First-principles data

PrV2Al20 (space group Fd-3m) by DFT-r2SCAN -> ħω_p 2.74 eV, RMS Fermi velocity 3.84 ×10⁵ m/s, ρλ 27.5 ×10⁻¹⁶ Ω m²
IrMnHf2 (space group Fm-3m) by DFT-r2SCAN -> atomic volume 16.5 Å³/atom
TlSr2Si2 (space group Cmmm) by DFT-r2SCAN -> reflectance at 450 nm 42 %, reflectance at 550 nm 34 %, reflectance at 633 nm 38 %, reflectance at 650 nm 41 %
VOI (space group Pmmn) by r2SCAN+U+rVV10 -> net spin moment 0.00 μB per atom